- Ru4Cr9 (space group R-3m, rhombohedral): DFT-r2SCAN 3d-projected local density of states at the Fermi level per eV per chromium atom 0.94, 4d-projected local density of states at the Fermi level per eV per ruthenium atom 0.96